{"compound": "ZrNbCGe", "space_group": "P3̄m1", "method": "PET-MAD-S 1.6 (machine-learned potential)", "elastic tensor component C44 [GPa]": 146.9, "Poisson's ratio (Hill)": 0.267, "longitudinal wave speed c_L in a polycrystal [km/s]": 6.222, "transverse sound velocity v_t of the polycrystalline aggregate [km/s]": 3.507, "elastic Debye temperature θ_D [K]": 467.7}
{"compound": "AlGa₃S₄F₄", "space_group": "P3m1", "method": "PET-MAD-S 1.6+D3(BJ) (machine-learned potential)", "elastic tensor component C44 [GPa]": 14.39, "Γ-point frequency of the computational cell's topmost phonon branch [cm⁻¹]": 819.7, "mixing energy relative to GaSF and AlSF in the P3m1 structure [meV atom⁻¹]": -0.781, "Poisson's ratio (Hill)": 0.261}
{"compound": "TaVN", "space_group": "P31m", "method": "MACE-MPA-0 (machine-learned potential)", "elastic tensor component C44 [GPa]": 86.53, "Poisson's ratio (Hill)": 0.341, "longitudinal wave speed c_L in a polycrystal [km/s]": 5.737, "transverse sound velocity v_t of the polycrystalline aggregate [km/s]": 2.821, "elastic Debye temperature θ_D [K]": 410.3}
{"compound": "NbRhCo4", "space_group": "F-43m", "method": "PBEsol", "elastic tensor component C44 [GPa]": 101.0, "largest local magnetic moment (spin contribution) [μ_B]": 1.397, "Poisson's ratio (Hill)": 0.320, "longitudinal wave speed c_L in a polycrystal [km/s]": 6.099, "transverse sound velocity v_t of the polycrystalline aggregate [km/s]": 3.139, "elastic Debye temperature θ_D [K]": 457.6}
{"compound": "SrAg₂O₂", "space_group": "P3̄m1", "method": "SevenNet-0 (machine-learned potential)", "elastic tensor component C44 [GPa]": 26.67, "Poisson's ratio (Hill)": 0.361, "longitudinal wave speed c_L in a polycrystal [km/s]": 4.287, "transverse sound velocity v_t of the polycrystalline aggregate [km/s]": 1.999, "elastic Debye temperature θ_D [K]": 260.9}
{"compound": "HgZn₂S₂Te", "space_group": "P3m1", "method": "LDA", "elastic tensor component C44 [GPa]": 20.58, "Poisson's ratio (Hill)": 0.341, "longitudinal wave speed c_L in a polycrystal [km/s]": 3.958, "transverse sound velocity v_t of the polycrystalline aggregate [km/s]": 1.947, "elastic Debye temperature θ_D [K]": 227.2}
{"compound": "YAuSe2", "space_group": "R-3m", "method": "LDA", "elastic tensor component C44 [GPa]": -5.43}
{"compound": "Ir₂ZnGe", "space_group": "Fm3̄m", "method": "SOGGA", "elastic tensor component C44 [GPa]": 81.25, "polarization-averaged intraband plasma energy [eV]": 4.852, "⟨ρλ⟩ (orientational average) [10⁻¹⁶ Ω m²]": 16.14, "Poisson's ratio (Hill)": 0.402, "longitudinal wave speed c_L in a polycrystal [km/s]": 4.529, "transverse sound velocity v_t of the polycrystalline aggregate [km/s]": 1.835}
{"compound": "ordered Hf₀.₇₅Zr₀.₂₅H₂", "space_group": "I4/mmm", "method": "PET-OMAD-S (machine-learned potential)", "elastic tensor component C44 [GPa]": 35.01, "Γ-point frequency of the computational cell's topmost phonon branch [cm⁻¹]": 1365, "mixing energy relative to ZrH₂ and HfH₂ in the I4/mmm structure [meV atom⁻¹]": 0.166, "Poisson's ratio (Hill)": 0.413, "longitudinal wave speed c_L in a polycrystal [km/s]": 4.327, "transverse sound velocity v_t of the polycrystalline aggregate [km/s]": 1.666}
{"compound": "TiRhAl₂", "space_group": "P4/mmm", "method": "PET-OMAD-S (machine-learned potential)", "elastic tensor component C44 [GPa]": 106.7, "Poisson's ratio (Hill)": 0.254, "longitudinal wave speed c_L in a polycrystal [km/s]": 6.465, "transverse sound velocity v_t of the polycrystalline aggregate [km/s]": 3.714, "elastic Debye temperature θ_D [K]": 503.1}
{"compound": "CsBaGaCl6", "space_group": "P312", "method": "MACE-MPA-0+D3(BJ) (machine-learned potential)", "elastic tensor component C44 [GPa]": 6.79, "Poisson's ratio (Hill)": 0.350, "longitudinal wave speed c_L in a polycrystal [km/s]": 2.616, "transverse sound velocity v_t of the polycrystalline aggregate [km/s]": 1.256, "elastic Debye temperature θ_D [K]": 126.4}
{"compound": "Ga4AlN4As", "space_group": "R3m", "method": "PET-OMAD-S (machine-learned potential)", "elastic tensor component C44 [GPa]": 51.45, "Poisson's ratio (Hill)": 0.319, "Vickers hardness H_V from an empirical formula [GPa]": 8.663, "longitudinal wave speed c_L in a polycrystal [km/s]": 6.221, "transverse sound velocity v_t of the polycrystalline aggregate [km/s]": 3.206, "elastic Debye temperature θ_D [K]": 454.6}
{"compound": "HfV₅C₃N₃", "space_group": "P3m1", "method": "MACE-MPA-0 (machine-learned potential)", "elastic tensor component C44 [GPa]": 105.3, "Poisson's ratio (Hill)": 0.308, "longitudinal wave speed c_L in a polycrystal [km/s]": 7.541, "transverse sound velocity v_t of the polycrystalline aggregate [km/s]": 3.973, "elastic Debye temperature θ_D [K]": 627.4}
{"compound": "TaTiW₆", "space_group": "P4/mmm", "method": "MACE-MPA-0 (machine-learned potential)", "elastic tensor component C44 [GPa]": 102.7, "Poisson's ratio (Hill)": 0.332, "longitudinal wave speed c_L in a polycrystal [km/s]": 5.282, "transverse sound velocity v_t of the polycrystalline aggregate [km/s]": 2.652, "elastic Debye temperature θ_D [K]": 349.3}
{"compound": "Mg₂Pt₄Zn₂B", "space_group": "I4/mmm", "method": "PET-OMAD-S (machine-learned potential)", "elastic tensor component C44 [GPa]": 11.11, "Poisson's ratio (Hill)": 0.405}
{"compound": "BaLaHf₂O₆", "space_group": "P4/mmm", "method": "MACE-MPA-0 (machine-learned potential)", "elastic tensor component C44 [GPa]": 59.79, "Poisson's ratio (Hill)": 0.298, "longitudinal wave speed c_L in a polycrystal [km/s]": 5.599, "transverse sound velocity v_t of the polycrystalline aggregate [km/s]": 3.005, "elastic Debye temperature θ_D [K]": 410.1}